DFT results

## Ir$_5$Pt$_3$Ni$_2$ [Cm, no. 8]
SOGGA results
calculated band gap: 0.00 eV

## WMoS$_3$Se [Pmc2$_1$, no. 26], 2D form, 3-layer-thick film
HSE06+D3 results
calculated band gap: 1.40 eV

## Zr2VS4Te2 [Cm], sheet, 2 layers
HSE06+D3(BJ) results
calculated band gap: 0.00 eV

## ScAgZrS$_4$ [Imma, no. 74]
HSE results
calculated band gap: 1.43 eV